First-principles data

ωB97M-V with measured sublimation enthalpies predicts that the reaction Ru(C6H6)(chd)(g) + 2 H2(g) → Ru(s) + C6H6(g) + 3 C2H4(g) (chd: 1,3-cyclohexadiene) (remark: this method missed its lab check) has a reaction enthalpy at 298 K of -0.72 eV.